DFT results

Q: What does HSE06 give for an Al dopant on an In site (Al_In) in bixbyite In2O3 (ground-state structure at each charge state q) (remark: the supercell may bias an open shell's anisotropy; its two charges lie on unlike sites or axes; not checked against measurements)?
A: The transition level above the valence band top at a hydrostatic volume change of -1.5% (+1/0) is 0.376 eV, the transition level above the valence band top at a hydrostatic volume change of +1.5% (+1/0) is 0.434 eV, the transition level above the valence band top at -2% biaxial strain in the (001) plane in the most favourable orientation (+1/0) is 0.397 eV, the transition level above the valence band top at +2% biaxial strain in the (001) plane in the most favourable orientation (+1/0) is 0.443 eV, the transition level above the valence band top at -1% strain under uniaxial stress along [110] in the most favourable orientation (+1/0) is 0.422 eV and the transition level above the valence band top at +1% strain under uniaxial stress along [110] in the most favourable orientation (+1/0) is 0.416 eV.

Task: estimate the HSE06 result for the vacancy–vacancy complex (Vac_Al–Vac_N) in wurtzite AlN (P63mc) (ground-state structure at each charge state q) (remark: not checked against measurements).
Answer: transition level above the valence band top at a hydrostatic volume change of -1.5% (0/-1) 2.241 eV, transition level above the valence band top at a hydrostatic volume change of +1.5% (0/-1) 2.395 eV, transition level above the valence band top at -2% biaxial strain in the (001) plane (0/-1) 2.309 eV, transition level above the valence band top at +2% biaxial strain in the (001) plane (0/-1) 2.320 eV, transition level above the valence band top at -1% strain under uniaxial stress along [100] in the most favourable orientation (0/-1) 2.329 eV and transition level above the valence band top at +1% strain under uniaxial stress along [100] in the most favourable orientation (0/-1) 2.337 eV

Task: estimate the HSE06 result for the C–C complex (C_O–C_O) in ferroelectric orthorhombic HfO2 (ground-state structure at each charge state q) (remark: the supercell may bias an open shell's anisotropy; not checked against measurements).
Answer: transition level above the valence band top at a hydrostatic volume change of -1.5% (+2/+1) 3.378 eV, transition level above the valence band top at a hydrostatic volume change of +1.5% (+2/+1) 3.431 eV, transition level above the valence band top at -2% biaxial strain in the (001) plane (+2/+1) 3.409 eV, transition level above the valence band top at +2% biaxial strain in the (001) plane (+2/+1) 3.411 eV, transition level above the valence band top at -1% strain under uniaxial stress along [100] (+2/+1) 3.406 eV and transition level above the valence band top at +1% strain under uniaxial stress along [100] (+2/+1) 3.402 eV

Q: What does HSE06 give for a F dopant on an O site (F_O) in ordered Hf0.5Zr0.5O2 (Pc) (ordered alloy, ground-state structure in each charge state) (remark: the supercell may bias an open shell's anisotropy; not checked against measurements)?
A: The transition level above the valence band top at a hydrostatic volume change of -1.5% (0/-1) is 5.370 eV, the transition level above the valence band top at a hydrostatic volume change of +1.5% (0/-1) is 5.294 eV, the transition level above the valence band top at -1% strain under uniaxial stress along [100] (0/-1) is 5.318 eV and the transition level above the valence band top at +1% strain under uniaxial stress along [100] (0/-1) is 5.348 eV.

Task: estimate the HSE06 result for Al on Si's site in Si2N2O (Cmc21) (in its lowest form at each charge) (remark: the supercell may bias an open shell's anisotropy; not checked against measurements).
Answer: transition level above the valence band top at a hydrostatic volume change of -1.5% (0/-1) 0.792 eV, transition level above the valence band top at a hydrostatic volume change of +1.5% (0/-1) 0.737 eV, transition level above the valence band top at -2% biaxial strain in the (001) plane (0/-1) 0.891 eV, transition level above the valence band top at +2% biaxial strain in the (001) plane (0/-1) 0.706 eV, transition level above the valence band top at -1% strain under uniaxial stress along [100] (0/-1) 0.783 eV and transition level above the valence band top at +1% strain under uniaxial stress along [100] (0/-1) 0.740 eV

Task: estimate the HSE06 result for Si on N's site in β-Si3N4 (P63/m) (in its lowest form at each charge) (remark: its two charges lie on unlike sites or axes; not checked against measurements).
Answer: transition level above the valence band top at a hydrostatic volume change of -1.5% (+1/-1) 3.179 eV, transition level above the valence band top at a hydrostatic volume change of +1.5% (+1/-1) 3.266 eV, transition level above the valence band top at -2% biaxial strain in the (001) plane (+1/-1) 2.804 eV, transition level above the valence band top at +2% biaxial strain in the (001) plane (+1/-1) 3.646 eV, transition level above the valence band top at -1% strain under uniaxial stress along [100] in the most favourable orientation (+1/-1) 3.074 eV and transition level above the valence band top at +1% strain under uniaxial stress along [100] in the most favourable orientation (+1/-1) 3.214 eV

Q: What does HSE06 give for Si on In's site next to interstitial H in CuAu-I ordered InGaAs2 (P-4m2) (an ordered alloy, in its lowest form at each charge) (remark: the pair may not be bound; not checked against measurements)?
A: The transition level above the valence band top at a hydrostatic volume change of -1.5% (+2/0) is 0.300 eV, the transition level above the valence band top at a hydrostatic volume change of +1.5% (+2/0) is 0.394 eV, the transition level above the valence band top at -2% biaxial strain in the (001) plane (+2/0) is 0.198 eV, the transition level above the valence band top at +2% biaxial strain in the (001) plane (+2/0) is 0.458 eV, the transition level above the valence band top at -1% strain under uniaxial stress along [100] of the tetragonal cell in the most favourable orientation (+2/0) is 0.279 eV and the transition level above the valence band top at +1% strain under uniaxial stress along [100] of the tetragonal cell in the most favourable orientation (+2/0) is 0.355 eV.

Q: What does HSE06 give for a Sc substitutional (Sc_Si) in diamond cubic Si (Fd-3m) (ground-state structure at each charge state q)?
A: The transition level above the valence band top at a hydrostatic volume change of -1.5% (+1/0) is 0.284 eV, the transition level above the valence band top at a hydrostatic volume change of +1.5% (+1/0) is 0.140 eV, the transition level above the valence band top at -2% biaxial strain in the (001) plane in the most favourable orientation (+1/0) is 0.244 eV, the transition level above the valence band top at -1% strain under uniaxial stress along [110] in the most favourable orientation (+1/0) is 0.230 eV and the transition level above the valence band top at +1% strain under uniaxial stress along [110] in the most favourable orientation (+1/0) is 0.197 eV.

Task: estimate the HSE06 result for the H–O complex (H_i–O_i) in β-Ga2O3 (ground-state structure at each charge state q) (remark: not checked against measurements).
Answer: transition level above the valence band top at a hydrostatic volume change of -1.5% (+1/-1) 2.597 eV, transition level above the valence band top at a hydrostatic volume change of +1.5% (+1/-1) 2.510 eV, transition level above the valence band top at -2% biaxial strain in the (001) plane (+1/-1) 2.640 eV, transition level above the valence band top at +2% biaxial strain in the (001) plane (+1/-1) 2.367 eV, transition level above the valence band top at -1% strain under uniaxial stress along [100] (+1/-1) 2.579 eV and transition level above the valence band top at +1% strain under uniaxial stress along [100] (+1/-1) 2.528 eV

Q: What does HSE06 give for a Li dopant on a Zr site (Li_Zr) in monoclinic ZrO2 (P21/c) (ground-state structure at each charge state q) (remark: a doubtful state; the supercell may bias an open shell's anisotropy; not checked against measurements)?
A: The transition level above the valence band top at a hydrostatic volume change of -1.5% (0/-1) is 1.553 eV, the transition level above the valence band top at a hydrostatic volume change of +1.5% (0/-1) is 1.632 eV, the transition level above the valence band top at -2% biaxial strain in the (001) plane (0/-1) is 1.578 eV, the transition level above the valence band top at -1% strain under uniaxial stress along [100] (0/-1) is 1.593 eV and the transition level above the valence band top at +1% strain under uniaxial stress along [100] (0/-1) is 1.568 eV.

Task: estimate the HSE06 result for a Cl dopant on a P site (Cl_P) in zinc-blende GaP (F-43m) (ground-state structure at each charge state q) (remark: not checked against measurements).
Answer: transition level above the valence band top at a hydrostatic volume change of -1.5% (+2/0) 1.519 eV, transition level above the valence band top at a hydrostatic volume change of +1.5% (+2/0) 1.586 eV, transition level above the valence band top at -2% biaxial strain in the (001) plane in the most favourable orientation (+2/0) 1.265 eV, transition level above the valence band top at +2% biaxial strain in the (001) plane in the most favourable orientation (+2/0) 1.401 eV, transition level above the valence band top at -1% strain under uniaxial stress along [110] in the most favourable orientation (+2/0) 1.411 eV and transition level above the valence band top at +1% strain under uniaxial stress along [110] in the most favourable orientation (+2/0) 1.514 eV

Task: estimate the HSE06 result for the B–Li complex (B_Ga–Li_Ga) in wurtzite GaN (ground-state structure at each charge state q) (remark: not checked against measurements).
Answer: transition level above the valence band top at a hydrostatic volume change of -1.5% (-1/-2) 1.396 eV, transition level above the valence band top at a hydrostatic volume change of +1.5% (-1/-2) 1.434 eV, transition level above the valence band top at -2% biaxial strain in the (001) plane (-1/-2) 1.324 eV, transition level above the valence band top at +2% biaxial strain in the (001) plane (-1/-2) 1.367 eV, transition level above the valence band top at -1% strain under uniaxial stress along [100] in the most favourable orientation (-1/-2) 1.365 eV and transition level above the valence band top at +1% strain under uniaxial stress along [100] in the most favourable orientation (-1/-2) 1.396 eV

Task: estimate the HSE06 result for a Pt dopant on a Si site (Pt_Si) in 4H-SiC (ground-state structure at each charge state q) (remark: the spin is unsure; not checked against measurements).
Answer: transition level above the valence band top at a hydrostatic volume change of -1.5% (+1/0) 1.212 eV, transition level above the valence band top at a hydrostatic volume change of +1.5% (+1/0) 1.180 eV, transition level above the valence band top at -2% biaxial strain in the (001) plane (+1/0) 1.224 eV, transition level above the valence band top at +2% biaxial strain in the (001) plane (+1/0) 0.946 eV, transition level above the valence band top at -1% strain under uniaxial stress along [100] in the most favourable orientation (+1/0) 1.113 eV and transition level above the valence band top at +1% strain under uniaxial stress along [100] in the most favourable orientation (+1/0) 1.093 eV

Q: What does HSE06 give for a Pt dopant on a Ga site (Pt_Ga) in ZnGaInO4 (P2/m) (chemically ordered cations, lowest-energy relaxed structure in each charge state) (remark: the supercell may bias an open shell's anisotropy; not checked against measurements)?
A: The transition level above the valence band top at a hydrostatic volume change of -1.5% (+1/0) is 1.328 eV, the transition level above the valence band top at a hydrostatic volume change of +1.5% (+1/0) is 1.366 eV, the transition level above the valence band top at -2% biaxial strain in the (001) plane (+1/0) is 1.523 eV, the transition level above the valence band top at +2% biaxial strain in the (001) plane (+1/0) is 1.219 eV, the transition level above the valence band top at -1% strain under uniaxial stress along [100] (+1/0) is 1.373 eV and the transition level above the valence band top at +1% strain under uniaxial stress along [100] (+1/0) is 1.326 eV.

Q: What does HSE06 give for a Si vacancy defect (Vac_Si) in ZrSiO4 (I41/amd) (ground-state structure at each charge state q) (remark: a doubtful state; the supercell may bias an open shell's anisotropy; not checked against measurements)?
A: The transition level above the valence band top at a hydrostatic volume change of -1.5% (-1/-4) is 3.043 eV, the transition level above the valence band top at a hydrostatic volume change of +1.5% (-1/-4) is 2.897 eV, the transition level above the valence band top at -2% biaxial strain in the (001) plane (-1/-4) is 3.018 eV, the transition level above the valence band top at +2% biaxial strain in the (001) plane (-1/-4) is 2.915 eV, the transition level above the valence band top at -1% strain under uniaxial stress along [100] in the most favourable orientation (-1/-4) is 2.983 eV and the transition level above the valence band top at +1% strain under uniaxial stress along [100] in the most favourable orientation (-1/-4) is 2.961 eV.

Task: estimate the HSE06 result for the F–H complex (F_O–H_i) in C-type Y2O3 (ground-state structure at each charge state q) (remark: the pair may not be bound; not checked against measurements).
Answer: transition level above the valence band top at a hydrostatic volume change of -1.5% (+2/0) 3.150 eV, transition level above the valence band top at a hydrostatic volume change of +1.5% (+2/0) 3.164 eV, transition level above the valence band top at -2% biaxial strain in the (001) plane in the most favourable orientation (+2/0) 3.154 eV, transition level above the valence band top at +2% biaxial strain in the (001) plane in the most favourable orientation (+2/0) 3.138 eV, transition level above the valence band top at -1% strain under uniaxial stress along [110] in the most favourable orientation (+2/0) 3.159 eV and transition level above the valence band top at +1% strain under uniaxial stress along [110] in the most favourable orientation (+2/0) 3.154 eV

Task: estimate the HSE06 result for Na on Mg's site next to a vacancy of O in MgO (Fm-3m) (in its lowest form at each charge) (remark: the supercell may bias an open shell's anisotropy; not checked against measurements).
Answer: transition level above the valence band top at a hydrostatic volume change of -1.5% (0/-1) 4.450 eV, transition level above the valence band top at a hydrostatic volume change of +1.5% (0/-1) 4.404 eV, transition level above the valence band top at -2% biaxial strain in the (001) plane in the most favourable orientation (0/-1) 4.424 eV, transition level above the valence band top at +2% biaxial strain in the (001) plane in the most favourable orientation (0/-1) 4.377 eV, transition level above the valence band top at -1% strain under uniaxial stress along [110] in the most favourable orientation (0/-1) 4.408 eV and transition level above the valence band top at +1% strain under uniaxial stress along [110] in the most favourable orientation (0/-1) 4.379 eV

Q: What does HSE06 give for Zn on Ge's site in rutile GeO2 (P42/mnm) (in its lowest form at each charge) (remark: the supercell may bias an open shell's anisotropy; not checked against measurements)?
A: The transition level above the valence band top at a hydrostatic volume change of -1.5% (-1/-2) is 1.083 eV, the transition level above the valence band top at a hydrostatic volume change of +1.5% (-1/-2) is 0.968 eV, the transition level above the valence band top at -2% biaxial strain in the (001) plane (-1/-2) is 1.067 eV, the transition level above the valence band top at +2% biaxial strain in the (001) plane (-1/-2) is 0.999 eV, the transition level above the valence band top at -1% strain under uniaxial stress along [100] (-1/-2) is 1.037 eV and the transition level above the valence band top at +1% strain under uniaxial stress along [100] (-1/-2) is 1.026 eV.

Q: What does HSE06 give for interstitial O (O_i) in corundum (Al2O3) (ground-state structure at each charge state q) (remark: not checked against measurements)?
A: The transition level above the valence band top at a hydrostatic volume change of -1.5% (0/-2) is 4.318 eV, the transition level above the valence band top at a hydrostatic volume change of +1.5% (0/-2) is 4.224 eV, the transition level above the valence band top at +2% biaxial strain in the (001) plane (0/-2) is 3.978 eV, the transition level above the valence band top at -1% strain under uniaxial stress along [100] in the most favourable orientation (0/-2) is 4.297 eV and the transition level above the valence band top at +1% strain under uniaxial stress along [100] in the most favourable orientation (0/-2) is 4.226 eV.

Task: estimate the HSE06 result for a Mn dopant on a Si site (Mn_Si) in zinc-blende Si0.5Ge0.5 (ordered alloy, ground-state structure in each charge state) (remark: not checked against measurements).
Answer: transition level above the valence band top at a hydrostatic volume change of -1.5% (0/-1) 0.394 eV, transition level above the valence band top at a hydrostatic volume change of +1.5% (0/-1) 0.385 eV, transition level above the valence band top at -2% biaxial strain in the (001) plane in the most favourable orientation (0/-1) 0.397 eV, transition level above the valence band top at +2% biaxial strain in the (001) plane in the most favourable orientation (0/-1) 0.155 eV and transition level above the valence band top at +1% strain under uniaxial stress along [110] in the most favourable orientation (0/-1) 0.372 eV

Q: What does HSE06 give for a Ge dopant on a Hf site (Ge_Hf) in zircon-type HfSiO4 (ground-state structure at each charge state q) (remark: the supercell may bias an open shell's anisotropy; not checked against measurements)?
A: The transition level above the valence band top at a hydrostatic volume change of -1.5% (+1/0) is 0.492 eV, the transition level above the valence band top at a hydrostatic volume change of +1.5% (+1/0) is 0.547 eV, the transition level above the valence band top at -2% biaxial strain in the (001) plane (+1/0) is 0.489 eV, the transition level above the valence band top at +2% biaxial strain in the (001) plane (+1/0) is 0.535 eV, the transition level above the valence band top at -1% strain under uniaxial stress along [100] in the most favourable orientation (+1/0) is 0.518 eV and the transition level above the valence band top at +1% strain under uniaxial stress along [100] in the most favourable orientation (+1/0) is 0.533 eV.

Q: What does HSE06 give for interstitial Ir (Ir_i) in quartz (SiO2) (P3221) (ground-state structure at each charge state q) (remark: the supercell may bias an open shell's anisotropy; not checked against measurements)?
A: The transition level above the valence band top at a hydrostatic volume change of -1.5% (+2/+1) is 2.566 eV, the transition level above the valence band top at a hydrostatic volume change of +1.5% (+2/+1) is 2.487 eV, the transition level above the valence band top at -2% biaxial strain in the (001) plane (+2/+1) is 2.596 eV, the transition level above the valence band top at +2% biaxial strain in the (001) plane (+2/+1) is 2.436 eV, the transition level above the valence band top at -1% strain under uniaxial stress along [100] in the most favourable orientation (+2/+1) is 2.544 eV and the transition level above the valence band top at +1% strain under uniaxial stress along [100] in the most favourable orientation (+2/+1) is 2.521 eV.

Task: estimate the HSE06 result for the Cl–H complex (Cl_O–H_i) in Cu2O (Pn-3m) (ground-state structure at each charge state q) (remark: the supercell may bias an open shell's anisotropy; not checked against measurements).
Answer: transition level above the valence band top at a hydrostatic volume change of -1.5% (+1/0) 0.402 eV, transition level above the valence band top at a hydrostatic volume change of +1.5% (+1/0) 0.407 eV, transition level above the valence band top at -2% biaxial strain in the (001) plane in the most favourable orientation (+1/0) 0.368 eV, transition level above the valence band top at +2% biaxial strain in the (001) plane in the most favourable orientation (+1/0) 0.315 eV, transition level above the valence band top at -1% strain under uniaxial stress along [110] in the most favourable orientation (+1/0) 0.369 eV and transition level above the valence band top at +1% strain under uniaxial stress along [110] in the most favourable orientation (+1/0) 0.380 eV

Task: estimate the HSE06 result for a B dopant on an As site (B_As) in zinc-blende GaAs (ground-state structure at each charge state q).
Answer: transition level above the valence band top at a hydrostatic volume change of -1.5% (0/-2) 0.104 eV, transition level above the valence band top at a hydrostatic volume change of +1.5% (0/-2) 0.098 eV, transition level above the valence band top at -2% biaxial strain in the (001) plane in the most favourable orientation (0/-2) 0.094 eV, transition level above the valence band top at +2% biaxial strain in the (001) plane in the most favourable orientation (0/-2) 0.035 eV and transition level above the valence band top at +1% strain under uniaxial stress along [110] in the most favourable orientation (0/-2) 0.085 eV